Calculated properties

With HSE06 hybrid DFT, we obtain for SiGeO4 [Cc] (+0.8% biaxial strain parallel to (001)) a calculated lowest direct bandgap of 6.650 eV.
With MACE-MPA-0 (machine-learned potential), we obtain for Pt3Si2 [R-3m] a heat of formation of -0.45 eV/atom.
With r2SCAN+rVV10, we obtain for NaGaO2 [R-3m] (+1% biaxial strain in the (0001) plane) a calculated lowest direct bandgap of 4.144 eV.
Calculations on zincite (ZnO) (+1% strain applied along the [11-20] axis) with DFT (PBEsol) yield an E_strain of 0.419 meV/atom and a stress along the uniaxial loading direction (positive for tension) of 1.144 GPa.
With MACE-MPA-0 (machine-learned potential), we obtain for Sc3GeSe2 [Immm] a heat of formation of -1.41 eV/atom.
Calculations on AlGa3NAs3 [Pm] with DFT-LDA yield a cell volume per atom of 18.7 Å^3/atom.
With PBEsol+D3(BJ), we obtain for GaInNAs [Pm] (remark: doubtful: it includes the strain energy of another functional's geometry) a heat of formation of 0.04 eV/atom.
With PBEsol+D3(BJ), we obtain for Al3InN2As2 [P3m1] ([1-100]–[11-20] shear strain: +1.2%) an electronic DOS in a window of about ±0.2 eV centered on the Fermi energy of 0.075 states/eV per atom.
With HSE06 hybrid DFT, we obtain for CaSnO3 [R-3] (-3% uniaxial strain along [11-20]) a lowest Γ-point phonon frequency excluding acoustic modes (imaginary reported as negative) of 158.2 cm^-1.
Calculations on hexagonal YSi2 with PET-OMAD-S (machine-learned potential) yield a heat of formation of -0.62 eV/atom.
Calculations on AlSc3Si2 [Immm] ([100]–[010] shear strain: +3.38%) with r2SCAN meta-GGA yield a mean NN distance of 2.734 angstrom, a minimum distance from Sc to its nearest neighbors of 2.759 angstrom and a first-shell Sc bond distance (max.) of 3.217 angstrom.
Calculations on NiRhRuTa [Pmmm] with DFT (PBEsol) yield a lowest Γ-point phonon frequency excluding acoustic modes (imaginary reported as negative) of 133.3 cm^-1, an EPC constant λ of 0.323 and an electron mean free path λ (300 K) of 6.980 nm.